* SrNbP (P4/nmm): r2SCAN+rVV10 position of the reflectivity dip 730 nm, reflectance at the dip minimum 35 %
* La2CuGa3Al4 (P-4m2): r2SCAN position of the reflectivity dip 460 nm, reflectance at the dip minimum 56 %
* CuSeS (Pmn2_1): r2SCAN position of the reflectivity dip 600 nm, reflectance at the dip minimum 17 %
* Ta4VRu5 (P4/mmm): r2SCAN position of the reflectivity dip 640 nm, reflectance at the dip minimum 53 %
* Ba3Rh4In4 (I-43m): r2SCAN position of the reflectivity dip 400 nm, reflectance at the dip minimum 39 %
* Ag5BiS5 (C2/m): r2SCAN position of the reflectivity dip 650 nm, reflectance at the dip minimum 24 %
* Ca2Pd4Sn3Bi (P-4m2): r2SCAN position of the reflectivity dip 420 nm, reflectance at the dip minimum 30 %
* SrAg2Si2 (P4/nmm): r2SCAN position of the reflectivity dip 440 nm, reflectance at the dip minimum 28 %
* YMgAgCd (F-43m): r2SCAN position of the reflectivity dip 550 nm, reflectance at the dip minimum 31 %
* Rb2TlTeS (P2_1/m): r2SCAN+rVV10 position of the reflectivity dip 630 nm, reflectance at the dip minimum 15 %
* Ruddlesden-Popper Sr4Fe3O10: r2SCAN+U position of the reflectivity dip 700 nm, reflectance at the dip minimum 17 %
* Sr5Ir2Zn5 (C2/m): r2SCAN position of the reflectivity dip 480 nm, reflectance at the dip minimum 45 %
* Ca2Ag3AlGe4 (P-4m2): r2SCAN position of the reflectivity dip 540 nm, reflectance at the dip minimum 42 %
* SrIr2Zn (R-3m): r2SCAN position of the reflectivity dip 500 nm, reflectance at the dip minimum 38 %
* TiHg2Cd (P4/mmm): r2SCAN position of the reflectivity dip 520 nm, reflectance at the dip minimum 46 %
* CaLaPt2In4 (Amm2): r2SCAN position of the reflectivity dip 550 nm, reflectance at the dip minimum 51 %
* LaAuGa3 (I4mm): r2SCAN position of the reflectivity dip 440 nm, reflectance at the dip minimum 54 %
* Hf2CuIn (I4/mmm): r2SCAN position of the reflectivity dip 490 nm, reflectance at the dip minimum 40 %
* HfZrTiAg (P4mm): r2SCAN position of the reflectivity dip 400 nm, reflectance at the dip minimum 48 %
* ZrCo4Pt (F-43m): r2SCAN position of the reflectivity dip 580 nm, reflectance at the dip minimum 50 %
* Ti2AuGa3 (Imm2): r2SCAN position of the reflectivity dip 400 nm, reflectance at the dip minimum 45 %
* ScRu3Ga2 (Cmmm): r2SCAN position of the reflectivity dip 610 nm, reflectance at the dip minimum 41 %
* Hf4CN3 (Pm-3m): r2SCAN position of the reflectivity dip 410 nm, reflectance at the dip minimum 11 %
* WFeRuZn (F-43m): r2SCAN position of the reflectivity dip 570 nm, reflectance at the dip minimum 53 %
* CaNi2Ge2 (I4/mmm): r2SCAN position of the reflectivity dip 550 nm, reflectance at the dip minimum 36 %
* MgNi2Si2 (I4/mmm): r2SCAN position of the reflectivity dip 400 nm, reflectance at the dip minimum 34 %
* Ti4Rh3Ir (P4/mmm): r2SCAN position of the reflectivity dip 500 nm, reflectance at the dip minimum 50 %
* CaTiIr2Si (I-4m2): r2SCAN position of the reflectivity dip 630 nm, reflectance at the dip minimum 37 %
* Cu15ZnAl4 (P4/mmm): r2SCAN position of the reflectivity dip 530 nm, reflectance at the dip minimum 38 %
* AuTi4S8 (F-43m): r2SCAN position of the reflectivity dip 400 nm, reflectance at the dip minimum 26 %
* ScNiAuIn (F-43m): r2SCAN position of the reflectivity dip 460 nm, reflectance at the dip minimum 39 %
* NaMn3V4O12 (C2/m): r2SCAN+U position of the reflectivity dip 520 nm, reflectance at the dip minimum 12 %